DFT results

[transition-state theory on r2SCAN+rVV10] amorphous LaAlO3, reaction La-O + CH3OH → La-OCH3 + H-O of one molecule with one La-O bond, at one 2.33 Å bond picked as typical, with the attacked La bonded to 7 O, and the leaving O to 1 Al and 2 La at angles of 98° and 131° to the bond (remark: not checked against measurements; a learned potential made the glass; other bonds change too; may be several orders of magnitude too high; the search is unsure in glasses with a metal; the attacked bond doesn't fully break; a higher saddle may lie on the way; no tunnelling or back reaction): log10 of the reaction rate constant k in s⁻¹ at 25 °C, starting from the molecular precursor state beside the bond = -2.1
[r2SCAN+rVV10 + harmonic transition-state theory on rescaled rev-vdW-DF2 geometries and vibrations] inward O diffusion at the tetragonal MoSi2(110) surface with Mo/Si termination, starting at the energetically preferred surface site and ending at the preferred site in the first 2.15 Å below the surface, 1.9 O atoms/nm² (remark: not checked against measurements): decadic logarithm of the 200 °C rate coefficient in s⁻¹ = -13.2, decadic logarithm of the 300 °C rate coefficient in s⁻¹ = -8.6, decadic logarithm of the 400 °C rate coefficient in s⁻¹ = -5.4
[transition-state theory on r2SCAN+rVV10] amorphous phase of Hf2Si2O5N2, reaction Hf-O + H2 → Hf-H + H-O of one molecule with one Hf-O bond, one representative bond, d(Hf–O) = 2.33 Å, attacked Hf bound to 5 O + 2 N, leaving O to 1 Si + 2 Hf, angles to the bond at O = 87°, 108° (remark: not checked against measurements; a learned potential made the glass; the search is unsure in glasses with a metal; includes the molecule's move from another atom, where it may react more easily; the attacked bond doesn't fully break; no tunnelling or back reaction): log10 of the reaction rate constant k in s⁻¹ at 400 °C, starting from the molecular precursor state beside the bond = 3.0, log10 of the reaction rate constant k in s⁻¹ at 900 °C, starting from the molecular precursor state beside the bond = 7.1
[transition-state theory on r2SCAN+rVV10] amorphous Ta2O5, reaction Ta-O + H2S → Ta-SH + H-O of one molecule with one Ta-O bond, at one 1.9 Å bond picked as typical, with the attacked Ta bonded to 6 O, and the leaving O to 2 Ta at an angle of 141° to the bond (remark: not checked against measurements; a learned potential made the glass; other bonds change too; the search is unsure in glasses with a metal; the attacked bond doesn't fully break; no tunnelling or back reaction): log10 of the reaction rate constant k in s⁻¹ at 400 °C, starting from the molecular precursor state beside the bond = 9.7, log10 per-bond rate (s⁻¹, equilibrated with 1 bar of gas, 400 °C) = -13.0, log10 of the reaction rate constant k in s⁻¹ at 900 °C, starting from the molecular precursor state beside the bond = 11.2, log10 per-bond rate (s⁻¹, equilibrated with 1 bar of gas, 900 °C) = -5.6
[RPBE + harmonic transition-state theory on rescaled rev-vdW-DF2 geometries and vibrations] N diffusing outward at the Ru(10-10) surface, N coverage 10.1 atoms/nm² (7 per cell), most weakly bound atom moving from its most stable subsurface site (depth ≤ 2.15 Å) to its most stable surface site, the rest staying adsorbed (remark: not checked against measurements; metastable, as a structure with another adatom moved lies lower; the saddle leads to a state with another adatom moved): decadic logarithm of the 200 °C rate coefficient in s⁻¹ = 10.0, decadic logarithm of the 300 °C rate coefficient in s⁻¹ = 10.6, decadic logarithm of the 400 °C rate coefficient in s⁻¹ = 11.0
[rev-vdW-DF2 + harmonic transition-state theory] inward Si transport at the ε-TaN(10-11) surface terminated by N, Si coverage 1.2 nm⁻², inward, lowest-energy surface site → lowest-energy site at 2.15–4.3 Å depth (remark: not checked against measurements; the saddle leads to a state with a displaced host atom): decadic logarithm of the 200 °C rate coefficient in s⁻¹ = -78.7, decadic logarithm of the 300 °C rate coefficient in s⁻¹ = -62.9, decadic logarithm of the 400 °C rate coefficient in s⁻¹ = -51.7
[rev-vdW-DF2 + harmonic transition-state theory] outdiffusion of atomic fluorine at the silicon/titanium-terminated Ti5Si3(0001) surface, θ_F = 10.4 nm⁻² (5 atoms/cell), least-bound atom, IS: lowest minimum at depth 2.15–4.3 Å, FS: lowest subsurface minimum at depth ≤ 2.15 Å, rest of the adlayer still adsorbed (remark: not checked against measurements): decadic logarithm of the 200 °C rate coefficient in s⁻¹ = 1.2, decadic logarithm of the 300 °C rate coefficient in s⁻¹ = 3.1, decadic logarithm of the 400 °C rate coefficient in s⁻¹ = 4.5
[rev-vdW-DF2 + harmonic transition-state theory] inward migration of H at the Al3Ti(110) surface with Al termination, 1.4 hydrogen atoms nm⁻², shallow (≤ 2.15 Å) to deeper (2.15–5 Å) subsurface site, each the most stable in its range, no quantum tunneling (remark: not checked against measurements): decadic logarithm of the 200 °C rate coefficient in s⁻¹ = 10.9, decadic logarithm of the 300 °C rate coefficient in s⁻¹ = 11.2, decadic logarithm of the 400 °C rate coefficient in s⁻¹ = 11.5
[transition-state theory on r2SCAN+rVV10] densified glassy SiO2, reaction Si-O + H2 → Si-H + H-O of one molecule with one Si-O bond, at a typical Si–O–Si linkage of 142°, breaking bond 1.61 Å, target Si bonded to 4 O, leaving O to 2 Si (remark: not checked against measurements; the glass is a bond-switching model; may be several orders of magnitude too high; no tunnelling or back reaction): log10 of the reaction rate constant k in s⁻¹ at 25 °C, starting from the molecular precursor state beside the bond = -36.0, log10 per-bond rate (s⁻¹, equilibrated with 1 bar of gas, 25 °C) = -42.0
[r2SCAN+rVV10 + harmonic transition-state theory on rescaled rev-vdW-DF2 geometries and vibrations] inward diffusion of C at the ferromagnetic Ni(111) surface, 2.1 C atoms/nm², from its most stable site on the surface to that up to 2.15 Å deep (remark: the same calculation in rev-vdW-DF2 missed its lab check): decadic logarithm of the 200 °C rate coefficient in s⁻¹ = 3.4, decadic logarithm of the 300 °C rate coefficient in s⁻¹ = 5.1, decadic logarithm of the 400 °C rate coefficient in s⁻¹ = 6.3
[transition-state theory on r2SCAN-D4//PBE0-D3(BJ) with Lindemann falloff] gas-phase reaction CH2CCHNH2 → CHCCHNH + H2 (remark: the same calculation in ωB97M-V missed its lab check on main-group rates): log10 of the rate constant in s⁻¹ at 300 °C in 100 Pa of N2 = -12.9
[transition-state theory on r2SCAN+rVV10] amorphous phase of Nb2O5, reaction Nb-O + H2S → Nb-SH + H-O of one molecule with one Nb-O bond, at a typical Nb–O–Nb linkage of 166°, breaking bond 1.94 Å, target Nb bonded to 7 O, leaving O to 2 Nb (remark: not checked against measurements; a learned potential made the glass; other bonds change too; may be several orders of magnitude too high; the search is unsure in glasses with a metal; the attacked bond doesn't fully break; no tunnelling or back reaction): log10 of the reaction rate constant k in s⁻¹ at 25 °C, starting from the molecular precursor state beside the bond = 8.4, log10 per-bond rate (s⁻¹, equilibrated with 1 bar of gas, 25 °C) = -8.5